{"formula": "SrAl2TiO6", "sg": "No. 148", "case": "fixed BaAl2TiO6 cell", "xc": "HSE06", "computed energy gap [eV]": 4.99}
{"formula": "Ti5Al", "sg": "No. 65", "xc": "r2SCAN", "wavenumber of the lowest-lying optical phonon at the Brillouin zone centre (negative if imaginary) [1/cm]": 174.7}
{"formula": "In7N3As3Sb", "sg": "No. 44", "case": "[001] axis strained by -2.4%, remaining dimensions unchanged", "xc": "HSE06", "density of states N(E) averaged over approximately EF ± 0.4 eV [states/eV per atom]": 0.077, "E_strained − E_unstrained [meV atom⁻¹]": 3.891, "σ (uniaxial, tension positive) [GPa]": -2.187}
{"formula": "Ca2Ni3Au", "sg": "No. 166", "xc": "PET-OMat-S (machine-learned potential)", "wavenumber of the lowest-lying optical phonon at the Brillouin zone centre (negative if imaginary) [1/cm]": 105.2}
{"formula": "TiZn2Si", "sg": "No. 123", "case": "biaxial ε∥ = -2%, (001) plane", "xc": "r2SCAN", "unit-cell edge length a [Å]": 3.683, "cell length c [Å]": 4.020, "crystal density [g cm⁻³]": 6.296, "average nearest-neighbor distance ⟨dNN⟩ [Å]": 2.604, "shortest Si nearest-neighbour distance [Å]": 2.604, "longest Si bond length in the first coordination shell [Å]": 2.726}
{"formula": "Mg3Hf3NiPd5", "sg": "No. 35", "xc": "TPSS", "computed energy gap [eV]": 0.00}
{"formula": "PdAl3", "sg": "No. 11", "xc": "r2SCAN+SOC", "density of states N(E) averaged over approximately EF ± 0.2 eV [states/eV per atom]": 0.306}
{"formula": "TcNiPdSe6", "sg": "No. 149", "xc": "r2SCAN+rVV10", "net magnetic moment μ [Bohr magnetons per atom]": 0.27}
{"formula": "SrP", "sg": "Immm", "xc": "vdW-DF3-opt2", "wavenumber of the lowest-lying optical phonon at the Brillouin zone centre (negative if imaginary) [1/cm]": 116.3}
{"formula": "BaNi2Si2O7", "sg": "No. 139", "xc": "HISS", "remark": "not the ground state", "computed energy gap [eV]": 4.94}
{"formula": "wolframite-type ScTaO4", "sg": "P2/c", "case": "-1% uniaxial strain along [010]", "xc": "r2SCAN", "wavenumber of the lowest-lying optical phonon at the Brillouin zone centre (negative if imaginary) [1/cm]": 116.0, "average ε∞": 4.670, "n∞ (orientational average)": 2.161}
{"formula": "Ti3Al5", "sg": "No. 42", "xc": "SCAN", "ΔEf [eV atom⁻¹]": -0.24}